Relaxed structures from a DFT study of the etch step *Ga + *NH2 + HCl(g) + H2O(g) → *Ga-Cl + H2O(g) + NH3(g) (HCl turning NH2 into NH3, with H2O as the proton's relay) on GaN(0001), with NH2 on three in four of the top Ga atoms and NH3 on the rest

They can include metastable forms and reference structures, such as a clean host or a free molecule. Learned potentials proposed many of the starting structures, and made any amorphous part.

A slab (ClGa48H39N60O), relaxed in r2SCAN+rVV10 with the first 57 atoms held:
149
Lattice="11.0056 0 0 -5.5028 9.5311 0 0 0 27.5" pbc="T T F"
H 1.828 0.011 6
H -0.904 1.588 6
H 1.828 3.165 6
H 7.331 3.188 6
H 4.598 4.766 6
H 7.33 6.342 6
H 1.828 6.365 6
H -0.904 7.942 6
H 1.828 9.52 6
N 7.339 0.003 7.02
N 4.586 1.588 6.954
N 10.085 1.588 7.02
N 1.836 3.18 7.02
N 7.339 3.174 7.02
N -0.917 4.766 6.954
N 4.582 4.766 7.02
N -3.667 6.357 7.02
N 1.836 6.351 7.02
N -0.921 7.943 7.02
N 4.586 7.943 6.954
N -3.667 9.528 7.02
Ga 3.708 0.068 7.603
Ga 0.917 1.588 7.64
Ga 6.342 1.589 7.604
Ga 3.708 3.109 7.603
Ga -1.795 3.245 7.604
Ga 0.839 4.766 7.603
Ga 6.42 4.766 7.64
Ga -1.795 6.286 7.603
Ga 3.708 6.422 7.603
Ga 0.917 7.943 7.64
Ga 6.342 7.943 7.603
Ga 3.708 9.463 7.604
N 3.668 0 9.56
N 9.171 0 9.56
N 0.917 1.589 9.56
N 6.42 1.589 9.56
N -1.834 3.177 9.56
N 3.668 3.177 9.56
N 0.917 4.766 9.56
N 6.42 4.766 9.56
N -1.834 6.354 9.56
N 3.668 6.354 9.56
N -4.586 7.943 9.56
N 0.917 7.943 9.56
Ga 1.834 0 10.198
Ga 7.337 0 10.198
Ga -0.917 1.589 10.198
Ga 4.586 1.589 10.198
Ga 1.834 3.177 10.198
Ga 7.337 3.177 10.198
Ga -0.917 4.766 10.198
Ga 4.586 4.766 10.198
Ga -3.669 6.354 10.198
Ga 1.834 6.354 10.198
Ga -0.917 7.943 10.198
Ga 4.586 7.943 10.198
N 1.835 0.004 12.142
N -0.912 1.586 12.137
N 4.586 1.587 12.148
N 1.83 3.172 12.135
N 7.336 3.181 12.14
N -0.919 4.766 12.145
N 4.593 4.765 12.136
N 1.832 6.36 12.136
N 7.335 6.352 12.142
N -0.915 7.94 12.143
N 4.587 7.944 12.144
N 1.83 9.529 12.14
Ga 9.167 0.004 12.781
Ga 0.917 1.588 12.803
Ga 6.425 1.592 12.785
Ga 3.663 3.183 12.776
Ga 9.171 3.17 12.783
Ga 0.923 4.767 12.777
Ga 6.422 4.766 12.803
Ga 3.667 6.348 12.776
Ga -1.839 6.356 12.79
Ga -4.58 7.945 12.787
Ga 0.916 7.943 12.802
Ga -1.835 9.525 12.791
N 9.159 0.005 14.724
N 0.917 1.586 14.74
N 6.426 1.598 14.735
N 3.66 3.187 14.714
N 9.174 3.164 14.725
N 0.926 4.769 14.714
N 6.424 4.767 14.743
N 3.667 6.345 14.714
N -1.843 6.352 14.74
N 0.916 7.944 14.742
N -4.582 7.951 14.734
N -1.829 9.522 14.744
Ga 4.579 1.6 15.285
Ga -0.909 4.758 15.289
Ga 4.578 7.94 15.282
Ga 1.841 0.008 15.406
Ga 7.323 0.003 15.382
Ga -0.909 1.58 15.4
Ga 1.829 3.18 15.396
Ga 7.347 3.191 15.4
Ga 4.586 4.763 15.389
Ga 1.839 6.354 15.392
Ga 7.325 6.358 15.405
Ga -0.912 7.926 15.408
N 7.345 0.006 17.33
N 1.947 0.168 17.292
N 10.074 1.434 17.316
N 4.605 1.735 17.276
N 1.715 3.203 17.304
N 7.477 3.251 17.318
N -0.847 4.689 17.278
N 4.646 4.657 17.301
N 1.919 6.448 17.302
N 7.137 6.414 17.305
N -0.799 7.747 17.301
N 4.532 7.9 17.277
H 4.655 2.751 17.512
H 0 4.146 17.542
H 8.277 0.359 17.563
H 5.422 1.249 17.643
H 1.817 2.226 17.591
H -1.706 4.226 17.608
H 5.435 5.243 17.584
H -0.775 5.646 17.637
H 1.009 6.815 17.594
H 3.654 7.426 17.559
H 5.342 7.362 17.607
H 1.9 8.549 17.583
H 4.557 8.869 17.623
H 3.756 1.333 17.683
H -0.069 1.817 17.692
H 9.363 2.057 17.691
H 7.405 2.302 17.675
H 2.521 3.655 17.724
H 6.656 3.717 17.695
H 3.848 5.117 17.726
H 1.935 5.521 17.716
H -3.583 7.308 17.69
H 1.096 0.104 17.835
H 7.627 5.689 17.817
H -1.679 7.612 17.782
H -0.335 8.509 17.781
H -2.845 9.168 17.777
H 6.765 0.334 18.902
O 6.474 0.407 19.868
H 5.026 0.144 20.097
H 6.739 1.277 20.181
Cl -1.819 9.426 20.271

A slab (ClGa48H39N60O), relaxed in r2SCAN+rVV10 with the first 57 atoms held:
149
Lattice="11.0056 0 0 -5.5028 9.5311 0 0 0 27.5" pbc="T T F"
H 1.828 0.011 6
H -0.904 1.588 6
H 1.828 3.165 6
H 7.331 3.188 6
H 4.598 4.766 6
H 7.33 6.342 6
H 1.828 6.365 6
H -0.904 7.942 6
H 1.828 9.52 6
N 7.339 0.003 7.02
N 4.586 1.588 6.954
N 10.085 1.588 7.02
N 1.836 3.18 7.02
N 7.339 3.174 7.02
N -0.917 4.766 6.954
N 4.582 4.766 7.02
N -3.667 6.357 7.02
N 1.836 6.351 7.02
N -0.921 7.943 7.02
N 4.586 7.943 6.954
N -3.667 9.528 7.02
Ga 3.708 0.068 7.603
Ga 0.917 1.588 7.64
Ga 6.342 1.589 7.604
Ga 3.708 3.109 7.603
Ga -1.795 3.245 7.604
Ga 0.839 4.766 7.603
Ga 6.42 4.766 7.64
Ga -1.795 6.286 7.603
Ga 3.708 6.422 7.603
Ga 0.917 7.943 7.64
Ga 6.342 7.943 7.603
Ga 3.708 9.463 7.604
N 3.668 0 9.56
N 9.171 0 9.56
N 0.917 1.589 9.56
N 6.42 1.589 9.56
N -1.834 3.177 9.56
N 3.668 3.177 9.56
N 0.917 4.766 9.56
N 6.42 4.766 9.56
N -1.834 6.354 9.56
N 3.668 6.354 9.56
N -4.586 7.943 9.56
N 0.917 7.943 9.56
Ga 1.834 0 10.198
Ga 7.337 0 10.198
Ga -0.917 1.589 10.198
Ga 4.586 1.589 10.198
Ga 1.834 3.177 10.198
Ga 7.337 3.177 10.198
Ga -0.917 4.766 10.198
Ga 4.586 4.766 10.198
Ga -3.669 6.354 10.198
Ga 1.834 6.354 10.198
Ga -0.917 7.943 10.198
Ga 4.586 7.943 10.198
N 1.836 0.004 12.142
N -0.912 1.587 12.137
N 4.587 1.587 12.148
N 1.83 3.172 12.135
N 7.335 3.18 12.141
N -0.92 4.765 12.145
N 4.593 4.765 12.136
N 1.831 6.36 12.135
N 7.334 6.351 12.142
N -0.915 7.941 12.143
N 4.588 7.944 12.144
N 1.83 9.53 12.14
Ga 9.168 0.005 12.78
Ga 0.917 1.588 12.803
Ga 6.425 1.591 12.788
Ga 3.663 3.183 12.777
Ga 9.17 3.169 12.785
Ga 0.921 4.766 12.777
Ga 6.422 4.765 12.805
Ga 3.667 6.349 12.773
Ga -1.839 6.356 12.789
Ga -4.578 7.945 12.787
Ga 0.917 7.943 12.801
Ga -1.834 9.526 12.791
N 9.161 0.005 14.723
N 0.917 1.587 14.74
N 6.426 1.594 14.742
N 3.66 3.188 14.712
N 9.171 3.163 14.727
N 0.924 4.769 14.713
N 6.424 4.765 14.746
N 3.665 6.348 14.71
N -1.844 6.352 14.738
N 0.917 7.944 14.74
N -4.579 7.951 14.734
N -1.827 9.525 14.743
Ga 4.581 1.602 15.293
Ga -0.911 4.758 15.291
Ga 4.58 7.94 15.277
Ga 1.844 0.01 15.406
Ga -0.909 1.58 15.398
Ga 1.828 3.181 15.395
Ga 7.344 3.188 15.409
Ga 4.585 4.767 15.385
Ga 1.838 6.353 15.389
Ga 7.326 6.357 15.407
Ga -0.912 7.927 15.403
Ga 1.822 9.53 15.385
N 1.956 0.178 17.294
N 10.083 1.432 17.314
N 4.544 1.779 17.277
N 1.705 3.213 17.304
N 7.469 3.256 17.321
N -0.859 4.69 17.279
N 4.612 4.673 17.297
N 1.913 6.439 17.302
N 7.141 6.41 17.308
N -0.79 7.748 17.291
N 4.558 7.892 17.273
N 1.879 9.492 17.334
H 4.565 2.804 17.493
H -0.01 4.15 17.546
H 8.307 0.334 17.558
H 3.679 1.366 17.642
H 1.805 2.238 17.598
H -1.719 4.224 17.605
H 5.417 5.225 17.599
H -0.792 5.647 17.637
H 1.001 6.811 17.586
H 3.688 7.416 17.565
H 5.376 7.352 17.586
H 1.961 8.498 17.559
H 4.587 8.86 17.62
H 5.339 1.343 17.731
H -0.069 1.837 17.686
H 9.36 2.04 17.692
H 7.418 2.323 17.72
H 2.512 3.666 17.722
H 6.654 3.72 17.712
H 3.822 5.169 17.699
H 1.913 5.507 17.706
H -3.553 7.287 17.71
H 1.097 0.127 17.827
H 7.604 5.662 17.813
H -1.659 7.622 17.793
H -0.309 8.506 17.762
H -2.859 9.148 17.78
H 6.696 0.363 18.732
O 6.244 0.674 19.611
H 4.921 0.071 19.974
H 6.869 0.529 20.328
Cl -1.828 9.109 20.287

A slab (ClGa48H34N59), relaxed in r2SCAN+rVV10 with the first 57 atoms held:
142
Lattice="11.0056 0 0 -5.5028 9.5311 0 0 0 27.5" pbc="T T F"
H 1.828 0.011 6
H -0.904 1.588 6
H 1.828 3.165 6
H 7.331 3.188 6
H 4.598 4.766 6
H 7.33 6.342 6
H 1.828 6.365 6
H -0.904 7.942 6
H 1.828 9.52 6
N 7.339 0.003 7.02
N 4.586 1.588 6.954
N 10.085 1.588 7.02
N 1.836 3.18 7.02
N 7.339 3.174 7.02
N -0.917 4.766 6.954
N 4.582 4.766 7.02
N -3.667 6.357 7.02
N 1.836 6.351 7.02
N -0.921 7.943 7.02
N 4.586 7.943 6.954
N -3.667 9.528 7.02
Ga 3.708 0.068 7.603
Ga 0.917 1.588 7.64
Ga 6.342 1.589 7.604
Ga 3.708 3.109 7.603
Ga -1.795 3.245 7.604
Ga 0.839 4.766 7.603
Ga 6.42 4.766 7.64
Ga -1.795 6.286 7.603
Ga 3.708 6.422 7.603
Ga 0.917 7.943 7.64
Ga 6.342 7.943 7.603
Ga 3.708 9.463 7.604
N 3.668 0 9.56
N 9.171 0 9.56
N 0.917 1.589 9.56
N 6.42 1.589 9.56
N -1.834 3.177 9.56
N 3.668 3.177 9.56
N 0.917 4.766 9.56
N 6.42 4.766 9.56
N -1.834 6.354 9.56
N 3.668 6.354 9.56
N -4.586 7.943 9.56
N 0.917 7.943 9.56
Ga 1.834 0 10.198
Ga 7.337 0 10.198
Ga -0.917 1.589 10.198
Ga 4.586 1.589 10.198
Ga 1.834 3.177 10.198
Ga 7.337 3.177 10.198
Ga -0.917 4.766 10.198
Ga 4.586 4.766 10.198
Ga -3.669 6.354 10.198
Ga 1.834 6.354 10.198
Ga -0.917 7.943 10.198
Ga 4.586 7.943 10.198
N 1.836 0.011 12.142
N 7.329 0 12.138
N -0.91 1.583 12.135
N 4.583 1.59 12.144
N 1.836 3.173 12.139
N 7.339 3.169 12.131
N -0.909 4.757 12.141
N 4.582 4.763 12.132
N 1.832 6.361 12.138
N 4.578 7.945 12.143
N -0.912 7.95 12.147
N 7.336 6.353 12.161
Ga -1.806 6.349 12.744
Ga 3.667 0.013 12.806
Ga 9.158 0.01 12.793
Ga 0.916 1.597 12.817
Ga 6.414 1.587 12.809
Ga 3.667 3.176 12.809
Ga 9.173 3.161 12.786
Ga 6.404 4.731 12.758
Ga 0.934 4.763 12.791
Ga 3.664 6.347 12.789
Ga 0.927 7.949 12.808
Ga -4.599 7.974 12.756
N 3.663 0.002 14.749
N 9.155 0 14.724
N 0.922 1.591 14.747
N 6.419 1.607 14.734
N 3.677 3.196 14.739
N 9.179 3.159 14.712
N 6.415 4.744 14.714
N 0.93 4.771 14.726
N -1.823 6.342 14.737
N 3.662 6.349 14.721
N -4.593 7.957 14.74
N 0.911 7.95 14.752
Ga 7.321 6.344 15.028
Ga -0.895 4.724 15.317
Ga 4.555 7.942 15.311
Ga -0.916 7.963 15.337
Ga 7.326 0.032 15.442
Ga 4.59 1.605 15.436
Ga 10.097 1.57 15.419
Ga 1.847 3.177 15.423
Ga 7.354 3.167 15.418
Ga 4.583 4.775 15.43
Ga 1.831 6.36 15.41
Ga 1.845 0.031 15.457
N 1.798 0.107 17.327
N 7.308 0.259 17.312
N 10.086 1.355 17.3
N 4.61 1.575 17.319
N 1.689 3.227 17.325
N 7.526 3.427 17.285
N -0.898 4.608 17.283
N 4.758 5.117 17.274
N 1.928 6.485 17.311
N 4.463 8.009 17.287
H -1.786 4.099 17.523
H 6.363 0.579 17.558
H 3.773 1.084 17.634
H 9.12 1.337 17.628
H 1.804 2.259 17.637
H -0.033 4.098 17.555
H 3.926 5.562 17.65
H 1.147 7.044 17.644
H 3.558 7.576 17.551
Cl -1.121 7.797 17.582
H 4.53 9.007 17.568
H 0.861 0.281 17.677
H 4.505 2.527 17.655
H 2.506 3.699 17.708
H 6.817 4.051 17.653
H -0.906 5.532 17.712
H 5.195 7.44 17.704
H -0.405 2.059 17.815
H 7.406 2.533 17.756
H 1.801 5.578 17.751
H -3.282 8.865 17.823
H 1.974 8.949 17.851
H 5.017 4.405 17.952
H 5.583 2.282 19.387
N 5.561 3.196 19.834
H 6.499 3.384 20.168
H 4.972 3.11 20.653
